DFT results

compound; symmetry; theory; volume [Å3/atom]
CsTlP2S6; Pmmn; r2SCAN; 28.5